Simulation summary

amorphous As37Si11.5Se51.5 | a learned potential | mass per unit volume: 3.826 g/cm3 | number density of atoms: 32.17 atoms/nm³ | average coordination number: 2.604
Hf₀.₅₇Si₀.₃₅Mg₀.₀₈O₁.₉₂ glass | r2SCAN+rVV10 (remark: a learned potential made the glass) | density (d): 6.378 g/cm3 | Young modulus: 110 GPa | mean number of nearest neighbours around a cation: 5.31 | mean bond length ⟨d⟩: 1.970 Å | formation energy: -3.37 eV per atom
amorphous Zr39Al31Hf30 oxide | r2SCAN+rVV10 (remark: a learned potential made the glass) | density (d): 6.194 g/cm3 | Young modulus: 145 GPa | mean number of nearest neighbours around a cation: 5.84 | mean bond length ⟨d⟩: 2.043 Å | formation energy: -3.55 eV per atom
amorphous Si63H37 at 1.960 g/cm³ | r2SCAN+rVV10 (remark: a learned potential made the glass) | Young modulus: 64.7 GPa | average coordination number: 4.01 | mean bond length ⟨d⟩: 2.341 Å | formation energy: 0.189 eV per atom | scalar pressure: 1.8 GPa
amorphous Al58Si34Ti8 oxide | r2SCAN+rVV10 (remark: a learned potential made the glass) | density (d): 2.920 g/cm3 | Young modulus: 111 GPa | mean number of nearest neighbours around a cation: 4.37 | mean bond length ⟨d⟩: 1.760 Å | formation energy: -3.10 eV per atom
amorphous Hf91La9 oxynitride with 42% N | r2SCAN+rVV10 (remark: a learned potential made the glass) | density (d): 9.545 g/cm3 | Young modulus: 150 GPa | mean number of nearest neighbours around a cation: 5.94 | mean bond length ⟨d⟩: 2.169 Å | formation energy: -2.84 eV per atom
In₀.₅₆Sn₀.₃₈Ga₀.₀₆O₁.₆₉ glass | r2SCAN with HSE06's shift (remark: a learned potential made the glass) | RI at 633 nm: 2.106
Ge₁₅S₁₀Se₃₈Te₃₇ glass | r2SCAN+rVV10 (remark: a learned potential made the glass) | density (d): 4.728 g/cm3 | Young modulus: 16.9 GPa | average coordination number: 2.36 | mean bond length ⟨d⟩: 2.499 Å | formation energy: -0.0466 eV per atom
amorphous Co49Fe23Ta15Nb13 | r²SCAN (remark: a learned potential made the glass) | density (d): 10.31 g/cm3 | average coordination number: 12.6 | mean bond length ⟨d⟩: 2.658 Å | formation energy: 0.0633 eV per atom
amorphous Si35Al30Y18Ta17 oxide | HSE06 (remark: a learned potential made the glass) | computed band gap Eg including band-tail states: 5.43 eV
Si₀.₇₁Ge₀.₁₅Al₀.₁₄O₁.₉₃ glass | r2SCAN with HSE06's shift (remark: a learned potential made the glass) | computed band gap energy by the Tauc method: 5.73 eV | RI at 633 nm: 1.498
Si₀.₈₁Ca₀.₁₉OxNy glass (N/(N+O) = 0.38) | r2SCAN+rVV10 (remark: a learned potential made the glass) | density (d): 2.714 g/cm3 | Young modulus: 102 GPa | mean number of nearest neighbours around a cation: 4.38 | mean bond length ⟨d⟩: 1.881 Å | formation energy: -2.26 eV per atom